Computed values

a free-standing HfO2 slab (parent phase: monoclinic P21/c, orientation: (011), cation layers: 8) (surface loading of 5 H2O for every 37 Å² of each face) was studied in r²SCAN+rVV10 (remark: this method missed its lab check), where its surface energy γ (mean of both faces, relative to the crystal and free H2O at 0 K) equals -0.81 J/m² and its adsorption energy per H2O relative to the bare film (negative if favorable) equals -1.302 eV.
an unsupported (100) nanosheet comprising 6 cationic layers of antipolar Pbca-ZrO2 (indices based on a 10.1 × 5.3 × 5.1 Å unit cell, -1.5% in-plane biaxial strain, no adsorbates) was studied in r²SCAN+rVV10 (remark: not checked against measurements), where its surface energy γ (mean of both faces, relative to the equally strained crystal) equals 2.20 J/m², its energy relative to the unstrained bulk monoclinic (P21/c) phase equals 634.7 meV per cation, its E_bulk(parent crystal, same strain) − E_bulk(monoclinic P21/c, unstrained) equals 41.2 meV per cation and its size of the vacuum-level shift from one face to the other equals 0.00 eV.